Calculated properties

crystal, symmetry, system, functional, result
rhombohedral GaSiSe, R-3m, -, r²SCAN and r²SCAN+rVV10, electronic permittivity 8.00; ionic permittivity 1.83; refractive index 2.83; birefringence 0.316; reflectance below the gap 0.228; electronic polarisability 11.6 Å³ per formula unit
Na2Cu3Ge4O12, P-1, at 300 K, r2SCAN, lattice thermal conductivity within one 100 nm grain (a) 3.0 W/(m K); lattice thermal conductivity within one 100 nm grain (b) 1.9 W/(m K); lattice thermal conductivity within one 100 nm grain (c) 2.4 W/(m K)